First-principles data

r2SCAN meta-GGA gives the 121Sb Mössbauer spectrum of LaPuCd2Sb2O2 (P4mm, no. 99) a mean isomer shift against InSb of 0.23 mm/s.
r²SCAN+U+rVV10 predicts that C6H18N2O10Te2V2 (P21/c, no. 14) has a quadrupole coupling size (V) of 7.53 MHz, a highest NQR line (V) of 1.56 MHz, a field gradient Vzz (Te) of -46.0 ×10²¹ V/m² and a field gradient's asymmetry (Te) of 0.11.